DFT results

Compound & Symmetry & Case & Theory & Remark & Result \\
\hline
TaSi2 & P6222 & interstitial W & RPBE on r2SCAN geometries & not checked against measurements & dissolution energy of W, referenced to bulk W 5.31 eV \\
W$_2$C & P-31m & $\mathrm{Cu_{C}}$ defect, most favorable crystallographically distinct site, rich conditions limited only by the pure elements or spontaneous vacancies, no other intermetallics or compounds included & RPBE on r2SCAN geometries & not checked against measurements & Cu impurity formation energy in the W-rich limit, referenced to bulk Cu 3.55 eV; Cu impurity formation energy in the C-rich limit, referenced to bulk Cu 3.65 eV \\
CuAl2 & I4/mcm & Rh on Al's site, rich limits set by the pure elements or spontaneous vacancies, ignoring other compounds & PBEsol on r2SCAN geometries & not checked against measurements & Rh impurity formation energy in the Cu-rich limit, referenced to bulk Rh -0.77 eV; Rh impurity formation energy in the Al-rich limit, referenced to bulk Rh -0.51 eV \\
amorphous Si4O5N2 & - & one Cl2 molecule, at one cell's lowest site, centred 2.55 Å from the nearest atom of the undisturbed glass, closest contact Cl to O 2.80 Å & r2SCAN on r2SCAN+rVV10 geometries & not checked against measurements; a learned potential made the glass; for the intact gas, which may also react with the glass & energy of solution from the gas phase (negative if energetically favourable) 0.55 eV \\
MoSi$_2$ & I4/mmm & $\mathrm{Au_{Si}}$ defect, element-rich limits at μ$_i$ = μ$_i$(pure element) or where a vacancy formation energy reaches zero, other compounds neglected & optB86b-vdW on r2SCAN geometries & not checked against measurements; may not be converged with the cell's size & Au impurity formation energy in the Mo-rich limit, referenced to bulk Au 1.86 eV; Au impurity formation energy in the Si-rich limit, referenced to bulk Au 2.55 eV \\
an extra Ag atom in amorphous Na2Si2O5 & - & charge 0, mean over cells' lowest sites & r²SCAN & not checked against measurements; a learned potential made the glass & dissolution energy relative to bulk Ag 2.46 eV; E$_{sol}$ vs. isolated Ag atom -0.42 eV \\
NiSi & Pnma & N trapped at a vacancy of Ni, N adjacent to 3 Si and 1 Ni, including the cost of creating the Ni vacancy, relative to gas-phase N$_2$ and pure nickel & r²SCAN & not checked against measurements & energy of solution ΔE$_{sol}$ (ZPE not included) 1.97 eV; zero-point-corrected energy of solution ΔE$_{sol}$ 2.01 eV \\
amorphous HfSiO4 & - & one Ne atom, at one cell's lowest site, centred 3.04 Å from the nearest atom of the undisturbed glass, closest contact Ne to O 3.05 Å & PBE0-D3(BJ) on r2SCAN+rVV10 geometries & not checked against measurements; a learned potential made the glass & energy of solution from the gas phase (negative if energetically favourable) -0.11 eV \\
NbN & P-6m2 & $\mathrm{Si_{Nb}}$ defect & optB86b-vdW on r2SCAN geometries & not checked against measurements & E$_{sol}$(Si), μ_Si = E$_{bulk}$(Si), μ_Nb = E$_{bulk}$(Nb) 4.07 eV \\
hydrogenated amorphous silicon carbonitride (SiCN:H) with 21% H (modelled as Si46N32C26H28) & - & one Kr atom, at one cell's lowest site, centred 1.69 Å from the nearest atom of the undisturbed glass, closest contact Kr to H 2.55 Å & PBE0-D3(BJ) on r2SCAN+rVV10 geometries & not checked against measurements; the glass is a bond-switching model; bonds of the glass change; counted from a lower form of the glass & energy of solution from the gas phase (negative if energetically favourable) -0.30 eV \\
TiN & Fm-3m & F trapped at a vacancy of N, F adjacent to 6 Ti and 12 N, including the cost of creating the vacancy, HF as F source with H$_2$ as by-product, elemental reservoir for the removed N & PBEsol on rescaled r2SCAN geometries & not checked against measurements & energy of solution ΔE$_{sol}$ (ZPE not included) 2.67 eV; ZPE-corrected solution energy (ZPE from r2SCAN) 2.60 eV \\
CoAl & Pm-3m & $\mathrm{F_{i}}$ defect, energetically preferred site, F with 2 Al and 2 Co neighbors, referenced to F$_2$ gas & RPBE on rescaled r2SCAN geometries & not checked against measurements; run without spin, though r2SCAN would give the crystal moments & energy of solution ΔE$_{sol}$ (ZPE not included) 1.53 eV; ZPE-corrected solution energy (ZPE from r2SCAN) 1.57 eV \\
Co & Fm-3m & $\mathrm{C_{i}}$ defect, ferromagnetic state, energetically preferred site, 6-fold Co-coordinated C, CH$_4$ as C source and H$_2$ as by-product & r2SCAN on rescaled RPBE geometries & the same calculation in RPBE missed its lab check on heats of solution; this functional tends to overestimate metals' moments & energy of solution ΔE$_{sol}$ (ZPE not included) 2.92 eV; energy of solution E$_{sol}$ corrected for zero-point vibrations using RPBE frequencies 2.37 eV \\
SiOₓ (amorphous, x = 1.75, cell formula Si$_{40}$O$_{70}$) & - & one H2 molecule, lowest-energy solute site in one amorphous cell, centred 3.04 Å from the nearest atom of the solute-free host, minimum solute–host separation r(H–O) = 2.78 Å & r2SCAN+rVV10 & not checked against measurements; the glass is a bond-switching model & energy of solution from the gas phase (negative if energetically favourable) -0.13 eV; change in zero-point energy on dissolution 0.05 eV \\
densified amorphous SiO2 & - & one H2O molecule, at one cell's lowest site, centred 2.06 Å from the nearest atom of the undisturbed glass, closest contact H to O 1.47 Å & r2SCAN on r2SCAN+rVV10 geometries & not checked against measurements; the glass is a bond-switching model & energy of solution from the gas phase (negative if energetically favourable) -0.22 eV \\
B- and P-doped silica glass with B:P:Si = 3:2:14 (simulated as Si$_{28}$B$_6$P$_4$O$_{75}$) & - & one He atom, lowest-energy solute site in one amorphous cell, centred 2.98 Å from the nearest atom of the solute-free host, minimum solute–host separation r(He–O) = 2.98 Å & rev-vdW-DF2 on r2SCAN+rVV10 geometries & not checked against measurements; the glass is a bond-switching model & energy of solution from the gas phase (negative if energetically favourable) -0.05 eV \\